Computed values

[LDA] monoclinic ZrVS2Se2 (#6): density of states within about 0.2 eV of the Fermi level = 0.616 states/eV per atom, spin polarisation near the Fermi level = 43.74 %, largest spin moment on one atom = 0.752 μB
[PBEsol] AlB2-type scandium diboride: density of states within about 0.2 eV of the Fermi level = 0.307 states/eV per atom, mean Fermi velocity = 6.080 10⁵ m/s, Drude plasma energy (mean over directions) = 5.691 eV, Drude plasma energy (in the basal plane) = 5.823 eV, Drude plasma energy (along c) = 5.416 eV, resistivity times mean free path, ρλ (mean over directions) = 9.598 10⁻¹⁶ Ω m²
[r²SCAN] orthorhombic Ti2NbGe6 (#21), -2% equibiaxial strain in (010): density of states within about 0.2 eV of the Fermi level = 0.311 states/eV per atom, mean in-plane stress, positive in tension = -7.601 GPa
[PBE+D3(BJ)] SnGeSe4 (P2/m), +2% uniaxial strain along [001], other dimensions held (remark: doubtful): density of states within about 0.2 eV of the Fermi level = 0.139 states/eV per atom
[PW91] trigonal NbWMo (#156): density of states within about 0.2 eV of the Fermi level = 0.502 states/eV per atom, mean Fermi velocity = 7.709 10⁵ m/s
[RPBE] cubic TiMoCoNi (#216): density of states within about 0.2 eV of the Fermi level = 1.365 states/eV per atom, mean Fermi velocity = 1.875 10⁵ m/s
[WC] rhombohedral trinickel boride (#167) (remark: doubtful): density of states within about 0.2 eV of the Fermi level = 0.459 states/eV per atom
[r²SCAN] trigonal HfAlN (#157): density of states within about 0.2 eV of the Fermi level = 0.288 states/eV per atom